| Formula | Case | Functional | Remark | net Rh loading per cycle at T = 300 °C [atoms/nm²] | net Rh loading per cycle at T = 400 °C [atoms/nm²] |
|---|---|---|---|---|---|
| thermal ALD of Rh on Rh(111) from Rh(C2H4)2(acac), then AlH3(N(CH3)3) | doses: 10 Pa for 2 s then 100 Pa for 10 s, with 5 s purges, acac: acetylacetonate | a mean-field microkinetic model on r2SCAN+rVV10//rev-vdW-DF2 (worse than guessing on published processes) | this model missed its lab check; the model has no sink for the precursor's carbon, so any that stays limits growth; the slab's lower magnetic state isn't used; the cycles deposit an excess of the co-reactant's metal, off the film's composition, with solid RhAl favoured; the co-reactant alone keeps depositing its own metal | 0.83 | 1.3 |